HSE06 gives the Au_Pd defect (10-fold site) in Ti3Co2Pd2As4 (titanium cobalt palladium arsenide) (space group Pm) (1 in 6) an energy of substitution of 1.30 eV.
LDA predicts that the (110) surface of ScAgZnAl (space group F-43m) (6.8 Å film) (remark: doubtful: it includes the strain energy of another functional's geometry) has a surface formation energy of 1.47 J m⁻².
PBEsol gives a neutral Pb-on-Se antisite (site 3 of 3) in Pb5SSe3Te (space group Cm) (30-atom cell) (remark: doubtful: the moment doesn't fit the electron count, so bands are partly filled on this k-mesh) a total spin magnetic moment of the cell of 0.509 μB and a maximum local spin moment of 0.076 μB.
r²SCAN predicts that the O_N defect (site 2 of 6) in In2AlN3 (indium aluminum nitride) (space group P3m1) (1 in 18) has an energy of substitution of -2.13 eV.
LDA predicts that P substituting for S (site 4 of 5) in Zr2Sn2S5Se3 (space group P3m1) (1 in 20) has a total spin magnetic moment of the cell of 0.991 μB and a maximum local spin moment of 0.402 μB.
r²SCAN gives the As_Se defect (site 2 of 3) in a sheet of Mo2Se3Te (1 in 18) (remark: doubtful) a work function of 5.68 eV.
HSE06 gives a (11-20)-oriented surface of Nb2CN (space group P-6m2) (6.0 Å film) (remark: doubtful: it includes the strain energy of another functional's geometry) a surface formation energy of 3.06 J m⁻².
LDA predicts that VSe2 (vanadium selenide) (space group P-6m2) has a N(E) within ~0.4 eV of EF of 0.684 states/eV per atom, a spin polarization near the Fermi level of -8.93 % and a maximum local spin moment of 0.642 μB.